## Ca₀.₅Pb₀.₅HfO₃/K₀.₅Na₀.₅TaO₃ heterostructure, (001) orientation, at the in-plane lattice constant of Ca₀.₅Pb₀.₅HfO₃
a dielectric-dependent hybrid + spin-orbit coupling results
valence-band offset (Ca₀.₅Pb₀.₅HfO₃ minus K₀.₅Na₀.₅TaO₃): 0.932 eV
calculated energy gap of Ca₀.₅Pb₀.₅HfO₃: 4.39 eV
calculated energy gap of K₀.₅Na₀.₅TaO₃: 3.73 eV

## ZnO/MgZnO (12.5% Mg) heterostructure, (101̄0) orientation, at the in-plane lattice constant of GaN
HSE06 + spin-orbit coupling results
remark: this method failed a lab check: barrier for holes
valence-band offset (ZnO minus Mg₀.₁₂₅Zn₀.₈₇₅O): 0.101 eV

## GaSb/Cd₀.₉₃₇₅Mg₀.₀₆₂₅S₀.₄₃₇₅Se₀.₅₆₂₅ heterostructure, (110) orientation, at the in-plane lattice constant of GaSb
HSE06 + spin-orbit coupling results
valence-band offset (GaSb minus Cd₀.₉₃₇₅Mg₀.₀₆₂₅S₀.₄₃₇₅Se₀.₅₆₂₅): 1.65 eV
calculated energy gap of GaSb: 0.593 eV
calculated energy gap of Cd₀.₉₃₇₅Mg₀.₀₆₂₅S₀.₄₃₇₅Se₀.₅₆₂₅: 1.60 eV

## MgZnO (12.5% Mg)/Mg₀.₂₅Cd₀.₁₂₅Zn₀.₆₂₅O heterostructure, (0001) orientation, at the in-plane lattice constant of GaN
HSE06 + spin-orbit coupling results
remark: this method failed a lab check: barrier for holes
valence-band offset (Mg₀.₁₂₅Zn₀.₈₇₅O minus Mg₀.₂₅Cd₀.₁₂₅Zn₀.₆₂₅O): 0.121 eV

## AlN/InAlN (12.5% In) heterostructure, (0001) orientation, at the in-plane lattice constant of In₀.₁₂₅Al₀.₈₇₅N
HSE06 + spin-orbit coupling results
remark: this method failed a lab check: barrier for holes
valence-band offset (AlN minus In₀.₁₂₅Al₀.₈₇₅N): -0.0674 eV

## GaAsSb (50% Sb)/In₀.₅Al₀.₅As₀.₉₃₇₅Sb₀.₀₆₂₅ heterostructure, (001) orientation, at the in-plane lattice constant of GaAs₀.₅Sb₀.₅
HSE06 + spin-orbit coupling results
valence-band offset (GaAs₀.₅Sb₀.₅ minus In₀.₅Al₀.₅As₀.₉₃₇₅Sb₀.₀₆₂₅): 0.533 eV
calculated energy gap of GaAs₀.₅Sb₀.₅: 0.754 eV
calculated energy gap of In₀.₅Al₀.₅As₀.₉₃₇₅Sb₀.₀₆₂₅: 1.27 eV

## AlGaN (6.25% Al)/AlGaN (56.25% Al) heterostructure, (0001) orientation, at the in-plane lattice constant of GaN
HSE06 + spin-orbit coupling results
remark: this method failed a lab check: barrier for holes
valence-band offset (Al₀.₀₆₂₅Ga₀.₉₃₇₅N minus Al₀.₅₆₂₅Ga₀.₄₃₇₅N): 0.289 eV

## β-Al₀.₂₅In₀.₂₅Ga₁.₅O₃/β-(Al₀.₁₂₅Ga₀.₈₇₅)₂O₃ heterostructure, (2̄01) orientation, at the in-plane lattice constant of β-Ga₂O₃
a dielectric-dependent hybrid + spin-orbit coupling results
remark: this method failed a lab check: barrier for holes
valence-band offset (β-Al0.25In0.25Ga1.5O3 minus β-(Al0.125Ga0.875)2O3): 0.104 eV